| Formula | System | Theory | Remark | Result |
|---|---|---|---|---|
| clean Si(001)-2×1 | reaction BCl3(g) → BCl2* + Cl* (dissociative adsorption; the two halves go to neighbouring atoms of two dimers in one row) at whichever two nearby dimer atoms give the lowest path (bare Si and bare Si), 2.36 nm² cell | r2SCAN+rVV10 | not checked against measurements | E_ads before reaction (negative = bound) -1.13 eV; energy of the product at the best site found, relative to the separated reactants -2.36 eV |
| α-cristobalite SiO2(101) with 4.9 Si-H per nm² | etch step (*O)3SiH + HF(g) → (*O)2SiHF + *OH (HF breaking the Si-O back bond), 1.63 nm² supercell | HSE06-D3(BJ)//r2SCAN+rVV10 | not checked against measurements | adsorption energy E_ads before reaction (negative = exothermic) -0.26 eV; product energy minus the sum of the isolated reactant energies 0.14 eV; product energy relative to the separated reactants at the best site found -0.28 eV |
| pristine monoclinic HfO2(-111) | ligand transfer O* + PCl3 → O-PCl2* + Cl*, which hands Cl to a top Hf atom (originally bonded to 6 O), surface unit cell of 1.31 nm² | r2SCAN+rVV10 | not checked against measurements | E_ads before reaction (negative = bound) -1.12 eV |
| H-terminated Ge(100)-(2×1) (one H per dimer atom) | etch step (*Ge)2(*GeH)GeH + H2O(g) → (*Ge)2GeH(OH) + *GeH2 (H2O breaking the Ge-Ge dimer bond), 1.28 nm² supercell | rev-vdW-DF2//r2SCAN+rVV10 | not checked against measurements | adsorption energy E_ads before reaction (negative = exothermic) -0.16 eV; product energy minus the sum of the isolated reactant energies 0.10 eV |
| Cl-terminated Si(001)-(2×1) with one subsurface Ge atom directly below the reaction site | reaction SiH4(g) + Cl* → H* + SiH3Cl(g) (exchange with a surface group; the two bonds swap partners) at a surface Si atom, surface cell area 2.36 nm² | RPBE//r2SCAN+rVV10 | not checked against measurements | E_ads before reaction (negative = bound) 0.08 eV; energy change on going from the separated reactants to the separated products -0.17 eV; reaction energy from separated reactants to adsorbed products, before desorption 0.86 eV |
| β-phase Si3N4(0001) with surface group densities of 6.0 nm⁻² (NH2) and 6.0 nm⁻² (NH) | reaction N-H* + Si(OEt)4 → N-Si(OEt)3* + EtOH (first ligand exchange), surface cell area 1.50 nm² | rev-vdW-DF2//r2SCAN+rVV10 | not checked against measurements | E_ads before reaction (negative = bound) -0.74 eV; energy change on going from the separated reactants to the separated products -0.08 eV; reaction energy from separated reactants to separated products, best site found -0.17 eV; reaction energy from separated reactants to adsorbed products, before desorption -0.28 eV; ΔE_des of the gaseous product 0.20 eV |
| otherwise H-covered 4H-SiC(000-1) with bilayer steps | reaction H2O(g) → OH* + H* (dissociative adsorption; OH goes to the Si atom and H to the C atom) at an atom of a step's edge and a top atom bonded to it (bare Si and bare C), 2.62 nm² cell | r2SCAN+rVV10 | not checked against measurements | E_ads before reaction (negative = bound) -1.00 eV; reaction energy with the separated reactants as the zero of energy, to the product -3.88 eV |
| pristine (110) facet of rutile-phase SnO2 | etch step CH3Cl(g) → CH3 (on 1 O) + Cl (on 1 Sn) (CH3Cl breaking its C-Cl bond), 1.29 nm² supercell | RPBE//r2SCAN+rVV10 | not checked against measurements; sensitive to the slab's thickness | adsorption energy E_ads before reaction (negative = exothermic) -0.14 eV; product energy minus the sum of the isolated reactant energies -1.02 eV |